{"formula": "CH3C(O)CHC(CH2)O* → CH3C(O)CHCCH2* + O* elementary reaction on Si-terminated PtSi ((011) facet, axes b < a < c) with an Si precoverage of 15.8 per nm²", "case": "slab area 1.58 × 10⁻¹⁴ cm² per cell", "xc": "optB88-vdW//rev-vdW-DF2", "remark": "not checked against measurements; the surface itself rearranges; the layer rearranges into a higher form than its reference, and a lower one may exist; the search may have missed a lower arrangement of the layer", "surface reaction energy ΔE, each adsorbate in its own cell [eV]": -0.53}
{"formula": "reaction Rh(acac)(cod)* → Rh(cod)* + acac* on Rh(211)", "case": "acac: acetylacetonate, cod: 1,5-cyclooctadiene", "xc": "RPBE//rev-vdW-DF2", "remark": "this method puts whole depositions too far uphill", "surface reaction energy ΔE, each adsorbate in its own cell [eV]": -1.26}